Formula & Space group & System & Functional & Result \\
\hline
Heusler LiAg2In & Fm-3m & - & r2SCAN & DOS within ~0.2 eV of E_F 0.266 states/eV per atom; Fermi velocity averaged over the Fermi surface 13.07 10⁵ m/s; direction-averaged Drude plasma frequency 8.313 eV; direction-averaged ρλ 9.543 10⁻¹⁶ Ω m² \\
CaY2SnN & P4/mmm & - & vdW-DF3-opt2 & DOS within ~0.2 eV of E_F 0.421 states/eV per atom \\
cubic Sc3WO & Pm-3m & - & LDA & DOS within ~0.2 eV of E_F 0.517 states/eV per atom; Voigt–Reuss–Hill shear modulus 76.66 GPa; Hill-averaged Young's modulus 195.8 GPa; elastic stiffness constant C11 224.6 GPa; elastic stiffness constant C12 106.8 GPa; elastic stiffness constant C44 91.44 GPa \\
HfTi2Ag3 & P4/mmm & - & optB88-vdW & DOS within ~0.2 eV of E_F 1.232 states/eV per atom \\
cubic MgY3O & Pm-3m & - & SCAN+rVV10 & DOS within ~0.2 eV of E_F 0.494 states/eV per atom \\
tetragonal IrAgCu2 & P4/mmm & under 10 GPa pressure & HISS & DOS within ~0.2 eV of E_F 0.533 states/eV per atom; Fermi velocity averaged over the Fermi surface 5.568 10⁵ m/s \\
tetragonal Au3InSb2 & I4/mmm & - & SG4 & DOS within ~0.2 eV of E_F 0.415 states/eV per atom \\
rhombohedral La2CoSn & R3m & (11-20) plane strained biaxially by +1.6%, remaining dimensions unchanged & r2SCAN & DOS within ~0.2 eV of E_F 0.918 states/eV per atom; Fermi velocity averaged over the Fermi surface 2.225 10⁵ m/s; E_strained − E_unstrained 3.122 meV/atom; mean in-plane normal stress in the tension-positive convention 1.094 GPa \\
Cd5SSe3Te & R3m & - & HSE06 & DOS within ~0.2 eV of E_F 0.092 states/eV per atom \\
cubic Pd3In & Pm-3m & - & LDA+SOC & DOS within ~0.2 eV of E_F 0.828 states/eV per atom \\
Zr4AuCu & Cmmm & - & r2SCAN+rVV10 & DOS within ~0.2 eV of E_F 0.566 states/eV per atom \\
orthorhombic Ni2AuIn3 & Cmmm & - & HSE06 & DOS within ~0.2 eV of E_F 0.373 states/eV per atom \\